First-principles data

Calculations on CuHg$_{2}$GaS$_{4}$ in I$\bar{4}$, No. 82 with HSE06 yield a calculated band gap of 0.98 eV. Calculations on La$_{2}$GdSb$_{3}$ in P$\bar{3}$m1, No. 164 with HSE06 yield a calculated band gap of 0.00 eV.